triclinic AgCuZnSnSe4 (space group No. 1) by vdW-DF3-opt1 (remark: doubtful: it includes the strain energy of another functional's geometry) -> formation energy per atom -0.32 eV/atom
orthorhombic Y5N3O3 (space group No. 25) by LAK (remark: doubtful: it includes the strain energy of another functional's geometry) -> formation energy per atom -2.45 eV/atom
trigonal Cu4In3Sn2Sb (space group No. 156) by MS0 (remark: doubtful: it includes the strain energy of another functional's geometry) -> formation energy per atom -0.04 eV/atom
InAl3P4 (space group P3m1) by rev-vdW-DF2 -> formation energy per atom -0.52 eV/atom
La2Zr2Se7 (space group Fd-3m) by SevenNet-l3i5 (machine-learned potential) -> formation energy per atom -1.57 eV/atom
Sn3Se2Te (space group P2/m) by PBEsol -> formation energy per atom -0.38 eV/atom
monoclinic LaIBr (space group No. 11) by r²SCAN+D3(BJ) -> formation energy per atom -2.01 eV/atom
LuPo (space group Fm-3m) by r2SCAN (remark: doubtful) -> formation energy per atom -0.82 eV/atom
CH3I (space group P21/c) by LDA (remark: doubtful: it includes the strain energy of another functional's geometry) -> formation energy per atom -0.21 eV/atom
monoclinic GaNBr (space group No. 12) by HSE06 (remark: doubtful: it includes the strain energy of another functional's geometry) -> formation energy per atom -0.38 eV/atom
orthorhombic Cd5ZnSTe5 (space group No. 25) by r2SCAN -> formation energy per atom -0.58 eV/atom
monoclinic TlTiSe2 (space group No. 15) by r2SCAN -> formation energy per atom -0.96 eV/atom